Compound & System & Theory & Remark & Favored charge state with the Fermi energy at the 4H-SiC VBM [e] & Thermodynamically stable charge state with the Fermi level at the 4H-SiC CBM [e] \\
\hline
Si vacancy near the SiO$_2$/4H-SiC interface, with SiO$_2$ on both polar faces & in 4H-SiC, 1.3 Å from C-face SiO$_2$/4H-SiC(000$\bar{1}$) interface 2, site coordinated by 4 C & TASK & one site in one model; shallow levels aren't counted; the defect moves or rebonds away from this site & 2 & -1 \\